| Formula | Space group | Case | Functional | Remark | Substitutional energy [eV] |
|---|---|---|---|---|---|
| monoclinic CuIn | C2/m | point defect Hg_In (next to 6 Cu and 6 In), sublattice concentration 1/15 | PET-OMAD-S (machine-learned potential) | - | -0.08 |
| orthorhombic Mo5B2P | Fmmm | point defect As_P, sublattice concentration 1/4 | r2SCAN | - | 1.15 |
| gamma-nickel orthosilicate | - | point defect Mg_Ni, sublattice concentration 1/8 | HSE06 | - | -2.81 |
| monoclinic Ga4Al3N3P4 | Cm | point defect C_N (next to 4 Al), sublattice concentration 1/9 | MACE-MPA-0 (machine-learned potential) | - | 2.23 |
| CsCl-type RhIn | Pm-3m | point defect Cr_Rh, sublattice concentration 1/16 | TPSS | doubtful: it includes the strain energy of another functional's geometry | 1.67 |
| tetragonal Co4PdSe8 | I-4m2 | point defect Zn_Co, sublattice concentration 1/8 | optB86b-vdW | doubtful: it includes the strain energy of another functional's geometry | 0.67 |
| orthorhombic Ba5SbP2 | Fmmm | point defect Te_P, sublattice concentration 1/8 | BEEF-vdW | doubtful: it includes the strain energy of another functional's geometry | -0.35 |
| orthorhombic Si11C | Pmm2 | point defect Sn_Si (site 5 of 7), sublattice concentration 1/44 | mBEEF | doubtful: it includes the strain energy of another functional's geometry | 1.01 |
| orthorhombic RbSn2Cl5 | Fmmm | point defect Au_Sn, sublattice concentration 1/8 | PBEsol | doubtful | 2.58 |
| Sr2Ir4InSb3 | C222 | Sn substituting for Sb (4-fold site), 1 in 9 | SOGGA11 | doubtful: it includes the strain energy of another functional's geometry | 0.05 |
| In4P2AsSb | I-4 | Se substituting for As, 1 in 5 | r2SCAN | doubtful | -0.09 |
| trigonal Mg3Cd3S2Se4 | P3m1 | point defect Cl_S (next to 4 Mg), sublattice concentration 1/8 | PBEsol | doubtful | 0.95 |